Calculated properties

TiVC2 [Pmmn], spin-orbit: if heavy; r2SCAN meta-GGA; logarithmic average phonon frequency ω_log in r2SCAN, including any spin-orbit correction: 30.7 meV; London penetration depth λL in the clean limit: 54 nm; intrinsic coherence length ξ0 (r²SCAN, SOC-corrected where applicable): 27 nm; relative width of the superconducting gap distribution on the Fermi surface in r2SCAN, with any spin-orbit coupling correction: 70 %; electron–phonon coupling constant times mean square phonon energy (r2SCAN, including any spin–orbit correction): 1483 meV²
YWN3 [Pnma], temperature: 300; HSE06 hybrid DFT; BTE-calculated κ_latt in the direction of easiest heat flow at 300 K (DFT-HSE06): 10.83 W/(m K); directionally averaged lattice thermal conductivity κL of the isotopically pure crystal at 300 K from the HSE06 phonon BTE: 6.87 W/(m K); fraction of the scattering of heat-carrying phonons arising from four-phonon (4ph) processes in an HSE06 Boltzmann transport calculation at 300 K: 7.7 %; Λ at κ_cum/κL = 0.5 (HSE06 phonon BTE, 300 K): 41.5 nm; κ_lat (a axis, 300 K, HSE06 BTE): 5.43 W/(m K); κph,b (300 K, HSE06 BTE): 10.83 W/(m K)
MgCdZnAs2 [P21/m]; HSE06 hybrid DFT; calculated minimum direct energy gap: 0.98 eV
tetragonal AgI; r2SCAN+rVV10; total magnetic moment per atom: 0.00 μB per atom
MgCu2HgSn2 [P-4m2]; r2SCAN meta-GGA; crystallographic density Dx: 8.04 g cm⁻³; ΔE vs. competing phases: 66 meV/atom; E_coh per atom: 2.78 eV atom⁻¹; total density of states (TDOS) at EF: 0.32 per eV per atom
YOs2 [Fd-3m]; r2SCAN meta-GGA; B0: 225 GPa
ZnTe [P4/nmm]; r2SCAN+rVV10; crystallographic density Dx: 5.82 g cm⁻³; E_coh per atom: 2.49 eV atom⁻¹; vs experiment: ZnTe (F-43m): cohesive energy = 2.31 eV per atom (Born-Haber cycle); ZnTe (cubic, F-43m): density = 5.51 g/cm³ (298 K)
Si2Te3 [C2/c]; Boltzmann equation in r2SCAN+rVV10 (remark: relaxed again to an a axis 8% shorter than its try's); off-diagonal share of the lattice thermal conductivity at 300 K from r2SCAN Boltzmann transport: 1.63 %; ratio of largest to smallest principal lattice thermal conductivity at 300 K from the phonon Boltzmann equation at the r²SCAN level: 9.92; r2SCAN BTE phonon thermal conductivity κph in the direction of poorest heat conduction at 300 K: 0.65 W/(m K); average phonon broadening relative to mode frequency at 300 K from the BTE with the r2SCAN functional: 0.94 %; average κL at 300 K (BTE, r2SCAN): 2.62 W/(m K)
Sn3I4Cl2 [Pnma]; rev-vdW-DF2; ΔHf: -0.73 eV atom⁻¹
ScAlBr6 [C2]; r2SCAN+rVV10; crystallographic density Dx: 4.00 g cm⁻³; E_coh per atom: 3.69 eV atom⁻¹
defect chalcopyrite HgAl2S4; HSE06 hybrid DFT; calculated minimum direct energy gap: 3.25 eV; calculated Eg^SOC: 3.15 eV; crystallographic density Dx: 3.98 g cm⁻³; ΔE vs. competing phases: -33 meV/atom; vs experiment: density = 4.11 g/cm³ (tetragonal, chalcopyrite type, X-ray density)
Ta3Mo3N4 [P4mm]; r2SCAN meta-GGA; elastic shear modulus: 180 GPa; Young's modulus E: 457 GPa